{"compound": "triclinic Cs2H2SiP4O14", "space_group": "P-1", "system": "(100) facet, top layer HO2, then O, CsO3, Cs, 2 P, P, P and 4 O, from the bulk band edges", "method": "HSE06", "VBM depth below vacuum [eV]": 8.19}
{"compound": "orthorhombic CuNb2O6", "space_group": "Pbcn", "system": "(001) facet, top layer O, then O and O, from the bulk band edges", "method": "HSE06", "VBM depth below vacuum [eV]": 8.12}
{"compound": "rhombohedral MnCN2", "space_group": "R-3m", "system": "(01-12) facet, top layer N, then MnC, from the bulk band edges", "method": "HSE06", "VBM depth below vacuum [eV]": 5.27}
{"compound": "tetragonal Ag2ScGaSe4", "space_group": "I-4", "system": "(110) facet, top layer Se, then AgSc, from the bulk band edges", "method": "r2SCAN+rVV10", "VBM depth below vacuum [eV]": 6.82}
{"compound": "rhombohedral LuCuO2", "space_group": "R-3m", "system": "(11-20) facet, top layer LuCuO2, then LuCuO2, from the bulk band edges", "method": "r2SCAN", "VBM depth below vacuum [eV]": 4.29}
{"compound": "monoclinic Cs(NH3)OH", "space_group": "P21/c", "system": "(001) facet, top layer H (out of CsH2), then H, N, a half layer of H, N, H, Cs, a half layer of H, H, CsH (out of CsH2) and H, from the bulk band edges", "method": "r2SCAN+rVV10", "VBM depth below vacuum [eV]": 4.39}
{"compound": "triclinic ordered GeSe0.875S0.125", "space_group": "P-1", "system": "(1-12) facet, top layer 4 Se, then Se3S, from the bulk band edges", "method": "HSE06", "VBM depth below vacuum [eV]": 5.43}
{"compound": "tetragonal CrMoO4F", "space_group": "P4/nmm", "system": "(101) facet, top layer a half layer of O, then a half layer of F, a half layer of O and Mo, from the bulk band edges", "method": "r2SCAN+U", "VBM depth below vacuum [eV]": 8.42}
{"compound": "cubic Y2Mn2O7", "space_group": "Fd-3m", "system": "(211) facet, top layer a half layer of YMn, then 2 O, from the bulk band edges", "method": "HSE06", "VBM depth below vacuum [eV]": 6.80}
{"compound": "rhombohedral Gd3YO6", "space_group": "R-3", "system": "(10-11) facet, top layer a half layer of Gd, then O and O, from the bulk band edges", "method": "r2SCAN", "VBM depth below vacuum [eV]": 5.17}
{"compound": "beta-BaMo2TeO9", "system": "(100) facet, top layer O (out of 3 O), then 2 O (out of 3 O) and Mo2O, from the bulk band edges", "method": "HSE06", "VBM depth below vacuum [eV]": 9.16}
{"compound": "spinel MgIn2S4", "system": "(211) facet, top layer a half layer of In2S4, then S, from the bulk band edges", "method": "HSE06", "VBM depth below vacuum [eV]": 7.89}
{"compound": "trigonal Ca9Sn3O2", "space_group": "P-3m1", "system": "(10-10) facet, top layer a half layer of Ca, then CaSnO, 2 Ca and CaSn, from the bulk band edges", "method": "r2SCAN", "VBM depth below vacuum [eV]": 2.29}
{"compound": "monoclinic SbAs3Te6", "space_group": "P21/m", "system": "(001) facet, top layer Te, then As, from the bulk band edges", "method": "r2SCAN+rVV10", "VBM depth below vacuum [eV]": 4.83}
{"compound": "orthorhombic Sr2ZrTe4", "space_group": "Pbam", "system": "(201) facet, top layer Sr, then Te, from the bulk band edges", "method": "r2SCAN+rVV10", "VBM depth below vacuum [eV]": 4.14}
{"compound": "tetragonal ordered Hf0.75Zr0.25O2", "space_group": "I-42m", "system": "(114) facet, top layer a half layer of O, then a half layer of O and HfZr, from the bulk band edges", "method": "r2SCAN", "VBM depth below vacuum [eV]": 8.30}
{"compound": "orthorhombic LiSrSb", "space_group": "Pnma", "system": "(101) facet, top layer Li, then Sb, from the bulk band edges", "method": "r2SCAN+rVV10", "VBM depth below vacuum [eV]": 3.75}
{"compound": "tetragonal Zr2Ni2InSb", "space_group": "I-42d", "system": "(112) facet, top layer InSb, then 2 Ni, from the bulk band edges", "method": "HSE06", "VBM depth below vacuum [eV]": 4.78}
{"compound": "orthorhombic Zn2SiO5", "space_group": "Imm2", "system": "(110) facet, top layer a half layer of O, then ZnO, from the bulk band edges", "method": "HSE06", "VBM depth below vacuum [eV]": 7.69}
{"compound": "monoclinic MoSbOF9", "space_group": "P21/c", "system": "(001) facet, top layer a half layer of F, then a half layer of F and O, from the bulk band edges", "method": "HSE06", "VBM depth below vacuum [eV]": 11.74}
{"compound": "tetragonal TlGaTe2", "space_group": "I4/mcm", "system": "(110) facet, top layer a half layer of Tl, then Te, from the bulk band edges", "method": "HSE06", "VBM depth below vacuum [eV]": 4.38}
{"compound": "tetragonal Zn3BeSe4", "space_group": "I-42m", "system": "(110) facet, top layer ZnBeSe2, then Se, from the bulk band edges", "method": "r2SCAN", "VBM depth below vacuum [eV]": 6.05}
{"compound": "Ca2ScSbO6", "space_group": "P21/c", "system": "(010) surface, ending in 2 O over Ca, from the bulk band edges", "method": "r2SCAN", "VBM depth below vacuum [eV]": 7.10}
{"compound": "YBi15O24", "space_group": "Pm", "system": "(011) surface, ending in O over 2 O and 3 O, from the bulk band edges", "method": "HSE06", "VBM depth below vacuum [eV]": 6.14}
{"compound": "type-II clathrate Ge", "space_group": "Fd-3m", "system": "(100) facet, top layer 2 Ge, then 4 Ge, from the bulk band edges", "method": "HSE06", "VBM depth below vacuum [eV]": 5.65, "measured": "Ge (phase not stated): ionisation energy 4.8 eV (photothreshold)"}
{"compound": "Ruddlesden-Popper Ba4Zr3S10", "space_group": "I4/mmm", "system": "(001) facet, top layer S, then Ba, from the bulk band edges", "method": "HSE06", "VBM depth below vacuum [eV]": 4.77}
{"compound": "rhombohedral LiHF2", "space_group": "R-3m", "system": "(11-20) facet, top layer LiHF2, then LiHF2, from the bulk band edges", "method": "HSE06", "VBM depth below vacuum [eV]": 10.48}
{"compound": "orthorhombic Bi3InS6", "space_group": "Cmc21", "system": "(130) facet, top layer S, then BiS, from the bulk band edges", "method": "HSE06", "VBM depth below vacuum [eV]": 6.11}
{"compound": "hexagonal Sr6GaN5", "space_group": "P63/mcm", "system": "(0001) facet, top layer a half layer of Sr, then 2 N, from the bulk band edges", "method": "r2SCAN", "remark": "The ionisation energy lies outside the usual range, so it may be wrong", "VBM depth below vacuum [eV]": 2.32}
{"compound": "C20H26MnN4O12S2", "space_group": "P-1", "system": "(011) surface, ending in H over H2O and 2 O, from the bulk band edges", "method": "HSE06", "VBM depth below vacuum [eV]": 6.14}
{"compound": "tetragonal K4OBr2", "space_group": "I4/mmm", "system": "(101) facet, top layer a half layer of K, then Br, from the bulk band edges", "method": "HSE06", "VBM depth below vacuum [eV]": 3.17}
{"compound": "triclinic C12H24MgO2", "space_group": "P-1", "system": "(001) facet, top layer H, then H2C, from the bulk band edges", "method": "r2SCAN+rVV10", "VBM depth below vacuum [eV]": 3.95}